## layered lithium cobaltate in R$\bar{3}$m, $\mathrm{Pb_{Li}}$ center, 1 of 7 replaced
GGA-PBEsol results
remark: doubtful
calculated maximum bandgap in the neighbourhood of the Fermi energy: 0.595 eV

## Li$_{4}$PH (0 0 1) in I4$_{1}$/a, d$_{slab}$ = 12.1 Å
r2SCAN meta-GGA results
surface energy σ: 0.73 J/m^2

## NiCr$_{2}$Te$_{4}$ (0 0 1) in C2/m, d$_{slab}$ = 17.9 Å
GGA-PBE results
Fermi-level density of states: 0.808 states/eV per atom
electron spin polarization in an energy window around E$_{F}$: 12.33 %
max. atomic spin moment m$_{s}$: 3.077 μ_B

## BiSb3Te6 in Cm, neutral Sb vacancy (site 1 of 3), 30-atom cell
DFT-LDA results
remark: doubtful
net μ$_{spin}$ per cell: 0.001 μ_B
max. atomic spin moment m$_{s}$: 0.000 μ_B

## YScAl$_{2}$O$_{6}$ in R3
DFT-LDA results
Debye characteristic temperature from elastic data: 694.1 K

## Hg$_{3}$ZnSe$_{2}$Te$_{2}$ (0 1 0) in Cm, d$_{slab}$ = 10.9 Å
WC results
EA: 4.18 eV

## BST50 in P4mm, $\mathrm{N_{O}}$ center (site 3 of 4), 1 of 18 replaced
SevenNet-l3i5 (machine-learned potential) results
substitution energy: 4.94 eV

## ordered HfTe$_{0.5}$Se$_{1.5}$ in P$\bar{3}$m1, two-dimensional structure, 1 monolayer
r2SCAN+rVV10 results
valence band maximum below the vacuum level: 5.31 eV

## TaNbAsP in Imm2
PET-OMat-S (machine-learned potential) results
remark: without LO-TO splitting
ω$_{max}$(Γ): 368 cm^-1

## TiTaNb$_{4}$N$_{6}$ in P3m1, $\mathrm{C_{N}}$ center (site 1 of 6), 16.7% C substitution
r2SCAN meta-GGA results
unit-cell edge length a: 2.962 Å
unit-cell edge length c: 17.07 Å
average bond length at the dopant site (6 nearest neighbors): 2.196 Å
lattice volume change on a per-atom basis: 1.225 %

## 3C-silicon carbide in F$\bar{4}$3m
PBE0 results
calculated maximum bandgap in the neighbourhood of the Fermi energy: 2.997 eV
calculated ε(lowest unoccupied) − ε(highest occupied): 2.997 eV
measured: band gap = 2.3 eV (β, sphalerite, 298 K)

## TaWO$_{4}$ in Cmmm
GGA-PBEsol results
density of states N(E) averaged over approximately E$_{F}$ ± 0.4 eV: 0.425 states/eV per atom

## tetragonal zirconium oxide, $\mathrm{P_{O}}$ center, 1 of 16 replaced
GGA-PBEsol results
remark: doubtful
net μ$_{spin}$ per cell: 1 μ_B
max. atomic spin moment m$_{s}$: 0.270 μ_B

## ordered Sc$_{0.5}$Ga$_{0.5}$N in R$\bar{3}$m, $\mathrm{Si_{N}}$ center, 1 of 14 replaced
DFT-LDA results
unit-cell edge length a: 3.170 Å
unit-cell edge length c: 14.82 Å
average bond length at the dopant site (6 nearest neighbors): 2.493 Å
lattice volume change on a per-atom basis: 7.043 %

## PbSnSe$_{2}$ (1 0 0) in P4/nmm, d$_{slab}$ = 4.3 Å
GGA-PBEsol results
remark: doubtful: it includes the strain energy of another functional's geometry
surface energy σ: 0.32 J/m^2

## Fe$_{2}$SeO$_{6}$ in P4$_{2}$/mnm
SevenNet-0 (machine-learned potential) results
remark: not the ground state
isotropic shear modulus μ (Hill approximation): 87.40 GPa
VRH-averaged elastic modulus E: 222.6 GPa
elastic constant C$_{11}$: 216.2 GPa
elastic constant C$_{12}$: 120.9 GPa
elastic constant C$_{13}$: 118.2 GPa
elastic constant C$_{33}$: 360.5 GPa